Compound  System  Theory  Remark  Result
sp²-bonded a-BN  reaction B-N + HCl → B-Cl + H-N of one molecule with one B-N bond, at one 1.45 Å bond picked for a low transition state, with the attacked B bonded to 3 N, and the leaving N to 3 B at angles of 112° and 115° to the bond  r2SCAN+rVV10  the glass is a bond-switching model  ΔZPE of the pre-reaction complex (vs. free molecule + bare glass) 0.05 eV
amorphous GeS2  reaction S-S + H2 → S-H + H-S of one molecule with one S-S bond, at one 2.06 Å bond picked for a low transition state, for a low product and as typical, with the attacked S bonded to 1 S and 1 Ge, and the leaving S to 1 S and 1 Ge at an angle of 101° to the bond  r2SCAN+rVV10  a learned potential made the glass  ΔZPE of the pre-reaction complex (vs. free molecule + bare glass) 0.06 eV; ΔE_ZPE for the reaction (starting from the free gas and the empty glass) 0.16 eV